Computed values

a Sr2NiGe3(111) slab in Fmmm, #69 (another termination, nonmagnetic calculation) was studied in DFT-r2SCAN, where its work function equals 3.42 eV.

Within DFT-r2SCAN, a HfNb2B4(017) slab in Immm, #71 is found to have a work function of 4.09 eV.

Within DFT-r2SCAN, the (101) surface of ZrNi4Ge2 in P42/mnm (no spin) is found to have a work function of 3.90 eV.

a Zr3BiN(130) slab in Cmcm, #63 was studied in DFT-r2SCAN, where its work function equals 3.71 eV.

Within DFT-r2SCAN, the (131) surface of Mn3Al2Ge in Cmmm is found to have a work function of 4.54 eV.

a Zr2BN(10-17) slab in R-3m, #166 was studied in DFT-r2SCAN, where its work function equals 3.69 eV.

Within DFT-r2SCAN, a Ta2VOs(110) slab in Fm-3m, #225 is found to have a work function of 4.69 eV.

Within DFT-PBEsol, a Sc2Ir3Al(151) slab in Cmmm, #65 is found to have a work function of 4.07 eV.

Within DFT-r2SCAN, a K3Au4(010) slab in Cmcm, #63 is found to have a work function of 1.67 eV.

Within DFT-r2SCAN, the (100) surface of Mo3Ni2N in P4132 (no spin) is found to have a work function of 4.42 eV.

a Nb5GaSn2(101) slab in I4/mcm, #140 was studied in r2SCAN+rVV10, where its work function equals 4.16 eV.

Within DFT-r2SCAN, the (111) surface of CePtSi2 in Cmcm is found to have a work function of 4.05 eV.